Simulation summary

Hf3Mg5 (110) surface (space group P4/mmm, no. 123), 8.8 Å thin film by HSE06 → work function 3.68 eV
Ag6GaAl (space group P4/mmm), Mg substituting for Ag (next to 8 Ag and 4 Ga), 1 in 24 by r2SCAN → density of states within about 0.4 eV of the Fermi level 0.292 states/eV per atom
ordered Cd0.25Zn0.75S0.75Se0.25 (010) surface (space group Cm, no. 8), 7.8 Å thin film by r2SCAN+SOC (remark: doubtful: it includes the strain energy of another functional's geometry) → surface energy 0.42 J/m²
aluminum trichloride (space group R-3, no. 148), 2D form, 2 layers thick by rev-vdW-DF2 → electron affinity 2.51 eV
GeO4Ti (100) surface (space group C2/m, no. 12), 9.3 Å thin film by r2SCAN+D3(BJ) → ionization energy 6.43 eV
InAl2BAs4 (space group R3m), neutral B vacancy, 32-atom cell, from the pure elements by MS-B86bl (remark: doubtful: it includes the strain energy of another functional's geometry) → formation energy -0.82 eV
AsBaMn2P (space group I4mm, no. 107) by r2SCAN+rVV10 → spin polarisation near the Fermi level 6.40 %, largest spin moment on one atom 2.921 μB
GaAl3As2Sb2 (space group R3m), neutral Ga-on-Sb antisite (next to 3 Al and 1 Ga), 32-atom cell by rVV10 → calculated gap between filled and empty levels 0.000 eV
CaZrO3, (010) film, about 10 Å thick (on the ordered crystal's own axes), with Mg for the outermost Ca by mBEEF → electron affinity 2.41 eV
As3Ba (010) surface (space group P21/c, no. 14), 15.7 Å thin film by PBEsol → surface energy 0.47 J/m²
AuMgSr2 (110) surface (space group P4/mmm, no. 123), 16.1 Å thin film by r2SCAN+SOC (remark: doubtful: it includes the strain energy of another functional's geometry) → surface energy 0.52 J/m²
PS3Zn (space group P-1, no. 2), 2D form, 2 layers thick by rVV10 → electron effective mass 0.35 electron masses
Al2Se3TeZn (space group P1, no. 1), neutral Zn on the Se site (site 3 of 3), 35-atom supercell, referenced to the pure elements by r2SCAN+D4 (remark: doubtful: it includes the strain energy of another functional's geometry) → formation energy 3.90 eV
Mo2Se8TiW (space group Imm2, no. 44) by HISS → density of states within about 0.4 eV of the Fermi level 0.173 states/eV per atom
TiSn3NbS10 (space group P3m1), neutral S vacancy (site 8 of 10), 45-atom cell, from the pure elements by MACE-MPA-0 (machine-learned potential) (remark: doubtful: it includes the strain energy of another functional's geometry) → formation energy 1.33 eV
Sn5Ge7 (space group P3), In substituting for Sn (next to 1 Ge and 3 Sn), 1 in 15 by HSE12s → density of states within about 0.4 eV of the Fermi level 0.111 states/eV per atom
F6MgMnRb2 (space group P4/mmm, no. 123) by PBEsol (remark: not the ground state) → magnetic moment 0.50 μB per atom
Ga5PtRh4 (space group P4/mmm, no. 123) by HSE06 (remark: doubtful: it includes the strain energy of another functional's geometry) → formation energy -0.86 eV per atom
Cr16MoNb4V3 (space group P-43m, no. 215) by r2SCAN → density 7.698 g/cm³, mean distance to the nearest neighbour 2.528 Å, lattice constant a 6.792 Å, mean distance from V to its 16 nearest neighbours 2.842 Å, mean distance from Mo to its 16 nearest neighbours 2.861 Å
Co4CuAl5 (space group P4/mmm), (110) surface, 8.0 Å film by HSE12s (remark: doubtful: it includes the strain energy of another functional's geometry) → surface energy 2.20 J/m²
GeNi3PdSi3 (space group R3, no. 146), Pd-site Ag, 1 out of 4 by r2SCAN → lattice constant a 6.459 Å, lattice constant c 8.308 Å, mean distance from the doped site to its 13 nearest neighbours 2.717 Å, change in volume per atom 1.356 %
Rh2ScSi (space group I4/mmm, no. 139) by PET-OMAD-S (machine-learned potential) → bulk modulus 193 GPa
AgGa2LiS4 (space group I-4, no. 82), Ag-site Au, 1 out of 4 by SOGGA (remark: doubtful: it includes the strain energy of another functional's geometry) → substitution energy 0.56 eV
Ag2CuPS4 (100) surface (space group I-4, no. 82), 5.5 Å thin film by PBEsol → surface energy 0.44 J/m²